formula; space group; system; theory; remark; result
Ga3BN2P2; P3m1; neutral nitrogen vacancy (V_N) (next to 4 Ga), supercell size: 32 atoms, reference: pure elements; r2SCAN+D4; -; defect formation energy 2.64 eV
NbCrP; P31m; chlorine-for-phosphorus substitution (Cl_P) (next to 6 Cr and 3 Nb), 1/9 substitution; PBEsol; -; ΔE_sub 3.65 eV
YInI6; C2; -; HSE06+D3; -; mean interlayer d-spacing 7.181 Å
Ra2Mg2SbPH2; Pm; -; r2SCAN; doubtful; hole conductivity effective mass (directional harmonic mean) 0.603 mₑ
Ge7C; Imm2; manganese-for-germanium substitution (Mn_Ge) (site 5 of 7), 1/28 substitution; LDA+U; doubtful: the moment doesn't fit the electron count, so bands are partly filled on this k-mesh; calculated gap between the highest occupied and lowest unoccupied levels 0.000 eV
TiCo2Ni; P4/mmm; neutral Ti-on-Ni antisite, 32-atom cell; r2SCAN; doubtful; "D(E) averaged from about 0.4 eV below to about 0.4 eV above E_F 0.684 states/eV per atom; spin polarization P close to the Fermi level -51.38 %; net spin magnetic moment per cell 13.12 μB; highest spin moment of any atom 1.273 μB"
(110) Sc2NiGa surface; P4/mmm; 9.1 Å thick film; r2SCAN; -; D(E) averaged from about 0.2 eV below to about 0.2 eV above E_F 0.758 states/eV per atom
(110) Ra2CaSeO6 surface; Fm-3m; 11.7 Å thick film; r2SCAN; -; E_surf 1.23 J/m^2
Ca3MnN4; Pmn21; sodium-for-calcium substitution (Na_Ca) (site 1 of 2), 1/12 substitution; r2SCAN; -; "D(E) averaged from about 0.4 eV below to about 0.4 eV above E_F 0.264 states/eV per atom; spin polarization P close to the Fermi level 92.91 %; net spin magnetic moment per cell 3 μB; highest spin moment of any atom 0.820 μB"
Mo4S7Te; Cm; neutral tellurium self-interstitial (Te_i), supercell size: 24 atoms, reference: pure elements; r2SCAN; doubtful: it includes the strain energy of another functional's geometry; defect formation energy 3.34 eV
AgP2VS6; -; sheet; r2SCAN+D3(BJ)-ATM; not the ground state; highest spin moment of any atom 1.853 μB
Ti5Pd; Cmmm; -; r2SCAN+SOC; doubtful: it includes the strain energy of another functional's geometry; E_f -0.18 eV per atom
Ru3CoAl4; P4/mmm; nickel-for-cobalt substitution (Ni_Co), 1/4 substitution; r2SCAN-L; doubtful: it includes the strain energy of another functional's geometry; ΔE_sub -0.29 eV
Y2Hf3Zn2; R3m; mercury-for-zinc substitution (Hg_Zn) (next to 4 Hf, 4 Y and 3 Zn), 1/8 substitution; r2SCAN+SOC; doubtful: it includes the strain energy of another functional's geometry; ΔE_sub -0.19 eV
(100) Sr4SbTe2Cl surface; I4/mmm; 13.0 Å thick film; PBEsol+D3(BJ); -; electron affinity 1.97 eV
(11-20) TaWMo4Al2 surface; R-3m; 4.4 Å thick film; HSE06; doubtful: it includes the strain energy of another functional's geometry; E_surf 2.41 J/m^2
1T-tantalum disulfide; P-3m1; -; r2SCAN+rVV10; -; D(E) averaged from about 0.4 eV below to about 0.4 eV above E_F 0.453 states/eV per atom
(010) RuNi5Al6 surface; Cmmm; 12.3 Å thick film; LDA; doubtful: it includes the strain energy of another functional's geometry; E_surf 2.14 J/m^2
TaMoRuCo5; Amm2; -; r2SCAN; -; D(E) averaged from about 0.4 eV below to about 0.4 eV above E_F 0.829 states/eV per atom
Mg8O2AsS5; Cm; far pair; r2SCAN+D3(BJ)-ATM; -; "net spin magnetic moment per cell 2 μB; highest spin moment of any atom 0.462 μB; E_int of the pair (< 0 for attraction) 0.072 eV"
Cu3Ga8Ge4; C2; -; r2SCAN+rVV10; -; E_f 0.06 eV per atom
Hf2Al; I4/mcm; -; PBEsol; -; D(E) averaged from about 0.2 eV below to about 0.2 eV above E_F 1.042 states/eV per atom
La2Sc2Ge2N; I4/mmm; neutral La-on-Sc antisite, 35-atom cell, from the pure elements; r2SCAN+SOC; doubtful: it includes the strain energy of another functional's geometry; defect formation energy 1.75 eV
LaSc2In3; P4/mmm; manganese-for-scandium substitution (Mn_Sc), 1/8 substitution; PBEsol; -; ΔE_sub 1.61 eV